First-principles data

HISS gives a single oxygen vacancy with an added NH unit near the amorphous SiO<sub>2</sub>/amorphous InGaZnO<sub>4</sub> heterointerface (1.6 Å into the amorphous SiO2 from interface 1) (remark: one site in one model; a metastable level in HSE06; the passivant doesn't stay bonded at the defect; the same calculation in HSE06 missed its lab check) a transition level above valence band of amorphous InGaZnO4 (+2/+1) of 0.87 eV and a transition level above valence band of amorphous InGaZnO4 (+1/0) of 0.21 eV.
HSE06 gives V_Al with added H near the a-Al<sub>2</sub>O<sub>3</sub>/a-InGaZnO<sub>4</sub> interface (1.8 Å into the amorphous Al2O3 from interface 1) (remark: one site in one model; a metastable level; the passivant doesn't stay bonded at the defect; its depth differs with its charge; this method missed its lab check) a transition level above valence band of amorphous InGaZnO4 (0/-1) of 1.69 eV.